[r2SCAN] Ni2Cu7Be8Sn in P4/nmm: calculated band-gap energy = 0.00 eV
[HSE06] Mg8TcSn7Sb16 in P-4: calculated band-gap energy = 0.77 eV
[r2SCANh] Be15Ge15In2N32 in P1: calculated band-gap energy = 4.31 eV
[HSE06+D3] HgGa2S4 in I-4: calculated band-gap energy = 2.79 eV; vs lab value: band gap 2.84 eV (defect chalcopyrite, 298 K)